First-principles data

| crystal | space group | method | remark | vt (polycrystal) [km/s] | Debye temperature from elastic constants [K] |
|---|---|---|---|---|---|
| CoNiAlIn | I4/mmm | PET-OMat-S (machine-learned potential) | - | 2.232 | 312.9 |
| CoRh2Al3 | #164 | DFT-PBE | - | 3.694 | 521.5 |
| TaNb3AsP3 | #8 | PET-OMat-S (machine-learned potential) | - | 3.597 | 467.6 |
| Hg3Zn3Se3Te2S | #157 | PET-OMAD-S (machine-learned potential) | - | 1.607 | 180.1 |
| Mg8ZnCdO10 | #12 | MACE-MPA-0 (machine-learned potential) | - | 4.597 | 701.3 |
| SnSi3O8 | P2 | DFT-PBEsol | - | 5.376 | 864.9 |
| In2Al2Se5S | #5 | PET-MAD-S 1.6 (machine-learned potential) | - | 2.361 | 279.2 |
| CaAl2Ga2O7 | #2 | MACE-MPA-0+D3(BJ) (machine-learned potential) | - | 3.302 | 467.2 |
| SnSi3Ge4 | #215 | DFT-PBEsol | - | 3.273 | 379.9 |
| Ba2BiSbO4Cl2 | Amm2 | MACE-MPA-0 (machine-learned potential) | - | 1.752 | 205.6 |
| MgHgCd2Te4 | #82 | MACE-MPA-0 (machine-learned potential) | - | 1.520 | 153.2 |
| Cd3ZnTeSe3 | R3m | SevenNet-0 (machine-learned potential) | - | 1.599 | 172.9 |
| Cs2PbGeCl6 | #225 | DFT-PBE | - | 1.764 | 181.2 |
| HfZrTi2Ge4Si4 | #5 | PET-OMAD-S (machine-learned potential) | - | 3.570 | 468.9 |
| KNaPdH4 | #119 | PET-MAD-S 1.6 (machine-learned potential) | - | 1.928 | 253.3 |
| PdNiGe2 | #25 | DFT-PBE | - | 2.050 | 279.8 |
| In4Te3S3 | #1 | SevenNet-0+D3(BJ) (machine-learned potential) | - | 1.159 | 125.8 |
| MgZnSnO4 | #74 | rigid-ion Morse (force field) | - | 2.956 | 439.7 |
| Ta3Nb3C2N4 | C2 | PET-OMat-S (machine-learned potential) | - | 3.863 | 561.2 |
| Ca6N2AsP | #31 | PET-MAD-S 1.6 (machine-learned potential) | - | 3.786 | 451.9 |
| MgZn4S2O3 | Cm | DFT-PBEsol | - | 2.787 | 382.9 |
| Hf3ZrN4 | #221 | DFT-r2SCAN | - | 3.690 | 538.7 |
| Sn3SiGe2O12 | #3 | rigid-ion Morse (force field) | doubtful: it relaxed to a cell whose proportions differ from the given one's by over 8% | 1.818 | 225.3 |
| In4GaP5 | #160 | DFT-PBEsol | - | 2.720 | 311.6 |
| CaMg3H8 | #71 | DFT-r2SCAN | - | 4.222 | 623.1 |
| Ga4AsP3 | #215 | PET-MAD-S 1.6 (machine-learned potential) | - | 3.245 | 389.1 |
| Ni6Al5In4 | R3 | PET-OMat-S (machine-learned potential) | - | 3.123 | 412.4 |
| YScGa2O6 | #146 | DFT-r2SCAN | - | 3.777 | 561.9 |
| Si3Ge5 | #215 | PET-OMAD-S (machine-learned potential) | - | 3.214 | 381.3 |
| Al5P3Sb2 | #119 | DFT-PBEsol | - | 3.343 | 386.1 |
| CsKTl2O2 | #2 | MACE-MPA-0 (machine-learned potential) | - | 1.215 | 134.1 |
| NbW3 | #65 | DFT-PBEsol | - | 2.804 | 369.7 |